First-principles data

RhAsTe in #31 was studied in PBEsol, where its Debye temperature from elastic constants equals 346.0 K.

PbSn3Te2Se2 in Cmmm was studied in LDA, where its Debye temperature from elastic constants equals 232.6 K.

Within PBEsol, Nb4Pt in #87 is found to have a Debye temperature from elastic constants of 340.8 K.

Within PBEsol, Ba2PtH4 in #139 is found to have a Debye temperature from elastic constants of 194.0 K.